Simulation summary

- C18H17ClFNOS in P21: r2SCAN+rVV10 mean Bader charge (C) 0.11 e, mean Bader charge (H) 0.08 e, mean Bader charge (O) -1.23 e, mean Bader charge (N) -1.24 e, mean Bader charge (S) 0.00 e, mean Bader charge (Cl) -0.23 e
- HfNi<sub>4</sub>Ga in No. 216: r2SCAN mean Bader charge (Hf) 1.66 e, mean Bader charge (Ni) -0.45 e, mean Bader charge (Ga) 0.14 e
- Rb2PuSnTe4 in P2/m: r2SCAN+rVV10 mean Bader charge (Rb) 0.77 e, mean Bader charge (Pu) 1.62 e, mean Bader charge (Sn) 0.82 e, mean Bader charge (Te) -1.00 e
- Zr<sub>2</sub>NiGe<sub>2</sub> in No. 12: r2SCAN mean Bader charge (Zr) 1.44 e, mean Bader charge (Ni) -0.71 e, mean Bader charge (Ge) -1.08 e
- Sr3Ag2Ga7 in R-3m: r2SCAN mean Bader charge (Sr) 1.29 e, mean Bader charge (Ag) -0.49 e, mean Bader charge (Ga) -0.41 e
- Y<sub>2</sub>Au<sub>3</sub>Ga<sub>4</sub>Al in No. 115: r2SCAN mean Bader charge (Y) 1.77 e, mean Bader charge (Au) -1.47 e, mean Bader charge (Ga) -0.11 e, mean Bader charge (Al) 1.32 e
- Lu<sub>4</sub>Po<sub>3</sub>S<sub>4</sub> in No. 12: r2SCAN+rVV10 mean Bader charge (Lu) 1.91 e, mean Bader charge (Po) -0.77 e, mean Bader charge (S) -1.33 e
- Sc<sub>4</sub>AuC<sub>2</sub> in No. 63: r2SCAN mean Bader charge (Sc) 1.61 e, mean Bader charge (Au) -1.97 e, mean Bader charge (C) -2.24 e